DFT-LDA predicts that WMoRuRh (#99) (3/3 superlattice) has an electronic DOS in a window of about ±0.4 eV centered on the Fermi energy of 0.808 states/eV per atom.

r2SCAN+SOC predicts that LiPdCu6 (P4/nmm) (2 + 2 superlattice) has a ΔEf of 0.0 eV atom⁻¹.

SCAN gives NbRuO₄ (#31) (2/2 superlattice) an electronic DOS in a window of about ±0.4 eV centered on the Fermi energy of 0.367 states/eV per atom.

GGA-PBEsol predicts that ordered Ta₁.₅Nb₁.₅Zn (#148) (2/2 superlattice) has an electronic DOS in a window of about ±0.4 eV centered on the Fermi energy of 1.191 states/eV per atom.

MACE-MPA-0 (machine-learned potential) predicts that MgCo2Zn3SnSi (P3m1) (2 + 2 superlattice) has a ΔEf of -0.1 eV atom⁻¹.

PBEsol+SOC gives RuCoCuAl (P4mm) an electronic DOS in a window of about ±0.4 eV centered on the Fermi energy of 1.121 states/eV per atom, a maximum atom-resolved spin moment of 1.021 Bohr magnetons and a magnitude of the largest atomic orbital magnetic moment of 0.066 Bohr magnetons.

r²SCAN predicts that rutile WO₂ has a ΔEf of -2.0 eV atom⁻¹. In experiments on WO2 (monoclinic, P21/c), the formation enthalpy is -590 kJ/mol.

DFT-LDA gives rutile-type CaBr₂ a computed E_gap of 4.2 eV.

DFT-LDA gives cubic CaGeO₃ perovskite a computed E_gap of 1.2 eV.

MS2 predicts that RbBaP (#216) (remark: doubtful: it includes the strain energy of another functional's geometry) has a ΔEf of -0.7 eV atom⁻¹.

GGA-PBEsol gives ordered PbSe₀.₅S₀.₅ (#123) (1/1 superlattice) a volumetric mass density of 8.053 g cm⁻³, a ⟨dNN⟩ of 3.002 Å, a lattice parameter along the a axis of 4.248 Å, a unit-cell parameter c of 6.004 Å, an average distance between Se and its 6 nearest neighbours of 3.003 Å and an average distance between S and its 6 nearest neighbours of 3.003 Å.

r²SCAN gives CsAuSe₂ (#127) a harmonic mean of the directional hole effective masses of 1.105 m_e.

r²SCAN gives La₂Ir₃NiAs₂P₂ (#115) (1/1 superlattice) an electronic DOS in a window of about ±0.4 eV centered on the Fermi energy of 0.581 states/eV per atom.

PET-OMat-S (machine-learned potential) gives CoNiPt₂ (#47) (1/1 superlattice) an average volume per atom of 13 Å³/atom.

r²SCAN predicts that Zn2C (Fm-3m) has a Voigt–Reuss–Hill shear modulus of 84.43 GPa, a modulus of elasticity (Hill average) of 212.4 GPa, an elastic constant C11 of 313.1 GPa, an elastic constant C12 of 63.13 GPa, an elastic constant C44 of 64.63 GPa and a ν_VRH of 0.258.

r²SCAN predicts that Ta2VFe (P4/mmm) (remark: doubtful) has an average volume per atom of 15 Å³/atom.